hexagonal NSbTi2 [P63/mmc, no. 194]; r2SCAN; mean Bader effective charge QB of Ti: 1.45 e; mean Bader effective charge QB of Sb: -0.96 e; mean Bader effective charge QB of N: -1.93 e
LaPtAuGa2 [P4/nmm]; r2SCAN; mean Bader effective charge QB of La: 1.67 e; mean Bader effective charge QB of Pt: -1.07 e; mean Bader effective charge QB of Au: -1.36 e; mean Bader effective charge QB of Ga: 0.38 e
K2Zr3Cl9 [C2/m]; r2SCAN+rVV10; mean Bader effective charge QB of K: 0.88 e; mean Bader effective charge QB of Zr: 1.59 e; mean Bader effective charge QB of Cl: -0.72 e
tetragonal Ir2NiO6 [P42/mnm, no. 136]; r2SCAN+U; mean Bader effective charge QB of Ni: 1.43 e; mean Bader effective charge QB of Ir: 2.06 e; mean Bader effective charge QB of O: -0.93 e
tetragonal MgPd14Pt [P4/mmm, no. 123]; r2SCAN; mean Bader effective charge QB of Mg: 1.62 e; mean Bader effective charge QB of Pd: -0.10 e; mean Bader effective charge QB of Pt: -0.23 e
orthorhombic NaP (sodium monophosphide) [P212121, no. 19]; r2SCAN; mean Bader effective charge QB of Na: 0.83 e; mean Bader effective charge QB of P: -0.83 e
orthorhombic Co2NiRh [Pmma, no. 51]; r2SCAN; mean Bader effective charge QB of Co: 0.13 e; mean Bader effective charge QB of Ni: 0.08 e; mean Bader effective charge QB of Rh: -0.34 e
orthorhombic Co6Hf5Zr [Immm, no. 71]; r2SCAN; mean Bader effective charge QB of Hf: 1.37 e; mean Bader effective charge QB of Zr: 1.40 e; mean Bader effective charge QB of Co: -1.37 e
orthorhombic CsLiNpSe3 [Cmcm, no. 63]; r2SCAN+rVV10; mean Bader effective charge QB of Cs: 0.80 e; mean Bader effective charge QB of Li: 0.87 e; mean Bader effective charge QB of Np: 1.91 e; mean Bader effective charge QB of Se: -1.19 e
rhombohedral BaZrO3 (barium zirconate) [R-3, no. 148]; r2SCAN; mean Bader effective charge QB of Ba: 1.58 e; mean Bader effective charge QB of Zr: 2.61 e; mean Bader effective charge QB of O: -1.40 e
trigonal Mo3Nb4Ti2 [P-3m1, no. 164]; r2SCAN; mean Bader effective charge QB of Ti: 0.98 e; mean Bader effective charge QB of Nb: 0.15 e; mean Bader effective charge QB of Mo: -0.85 e
tetragonal Ru5Sc4Sn [P4/mmm, no. 123]; r2SCAN; mean Bader effective charge QB of Sc: 1.50 e; mean Bader effective charge QB of Ru: -1.31 e; mean Bader effective charge QB of Sn: 0.55 e
monoclinic Ca3Si4Sr5 [Pm, no. 6]; r2SCAN; mean Bader effective charge QB of Sr: 1.28 e; mean Bader effective charge QB of Ca: 1.29 e; mean Bader effective charge QB of Si: -2.58 e
orthorhombic Au2La3Zn [Cmmm, no. 65]; r2SCAN; mean Bader effective charge QB of La: 1.39 e; mean Bader effective charge QB of Au: -1.60 e; mean Bader effective charge QB of Zn: -0.98 e
monoclinic C16H13N3O [Pc, no. 7]; r2SCAN+rVV10; mean Bader effective charge QB of C: 0.22 e; mean Bader effective charge QB of H: 0.13 e; mean Bader effective charge QB of O: -1.29 e; mean Bader effective charge QB of N: -1.32 e
rhombohedral Ac3Rb4S8Y [R-3m, no. 166]; r2SCAN+rVV10; mean Bader effective charge QB of Rb: 0.80 e; mean Bader effective charge QB of Y: 2.06 e; mean Bader effective charge QB of Ac: 2.06 e; mean Bader effective charge QB of S: -1.43 e
YHfCo2Zn [Imm2]; r2SCAN; mean Bader effective charge QB of Y: 1.51 e; mean Bader effective charge QB of Hf: 1.29 e; mean Bader effective charge QB of Co: -1.16 e; mean Bader effective charge QB of Zn: -0.49 e
orthorhombic Br2LiRb [Cmcm, no. 63]; r2SCAN+rVV10; mean Bader effective charge QB of Rb: 0.85 e; mean Bader effective charge QB of Li: 0.90 e; mean Bader effective charge QB of Br: -0.87 e
tetragonal Ag4Mg5Sc [P4/mmm, no. 123]; r2SCAN; mean Bader effective charge QB of Sc: 0.77 e; mean Bader effective charge QB of Mg: 1.16 e; mean Bader effective charge QB of Ag: -1.64 e
Ba3Al2Ge4 [C2/m]; r2SCAN; mean Bader effective charge QB of Ba: 1.19 e; mean Bader effective charge QB of Al: 1.43 e; mean Bader effective charge QB of Ge: -1.61 e
monoclinic CaF6Na2Ni [P21/c, no. 14]; r2SCAN+U; mean Bader effective charge QB of Na: 0.91 e; mean Bader effective charge QB of Ca: 1.66 e; mean Bader effective charge QB of Ni: 1.49 e; mean Bader effective charge QB of F: -0.83 e
tetragonal Al3Ga4Sr [P4/mmm, no. 123]; r2SCAN; mean Bader effective charge QB of Sr: 1.39 e; mean Bader effective charge QB of Ga: -0.89 e; mean Bader effective charge QB of Al: 0.72 e
monoclinic Ca8InIr2 [C2, no. 5]; r2SCAN; mean Bader effective charge QB of Ca: 1.11 e; mean Bader effective charge QB of Ir: -3.23 e; mean Bader effective charge QB of In: -2.45 e
monoclinic HMoO9S2 [P21/c, no. 14]; r2SCAN+U+rVV10; mean Bader effective charge QB of Mo: 2.67 e; mean Bader effective charge QB of H: 0.69 e; mean Bader effective charge QB of S: 4.09 e; mean Bader effective charge QB of O: -1.28 e